Calculated properties

With r²SCAN, we obtain for the copper zinc germanide Cu6ZnGe2 in P-62m a density ρ of 8.56 g cm⁻³, a ΔE vs. competing phases of 90 meV/atom, a crystal binding energy relative to isolated atoms of 3.57 eV atom⁻¹ and a total DOS at the Fermi energy of 0.28 per eV per atom.